Calculated properties

DFT (LDA) predicts that α-Ga2O3 [R-3c] (+0.75% uniaxial strain along [1-100]) has a strain-induced change in total energy of 0.481 meV/atom and a uniaxial stress (tension positive) of 2.124 GPa.